Crystal	Space group	Case	Method	Calculated bandgap [eV]	experimental value
C$_{14}$H$_{14}$N$_{4}$O$_{6}$	P$\bar{1}$, no. 2	-2.4% uniaxial strain parallel to [010]	HSE06+D3	3.63	-
Al$_{2}$S$_{3}$ (aluminium sulphide)	Pna2$_{1}$, no. 33	-	TASK	3.16	Al2S3 (wurtzite): band gap = 4.1 eV (298 K)